Within MACE-MPA-0 (machine-learned potential), TiNb₃O₈ [P2/m] is found to have a V/N of 11.9 Å3/atom.
BaCoSnSe4 [I-4] was studied in PBE, where its ΔE_f equals -0.69 eV/atom.
Within PET-OMAD-S (machine-learned potential), an isolated sheet of ZrSSe is found to have a ΔE_f of -1.45 eV/atom.
TiZr₄N₅ [R3̄m] was studied in PET-OMat-S (machine-learned potential) (remark: without LO-TO splitting), where its ω_max(Γ) equals 523 1/cm.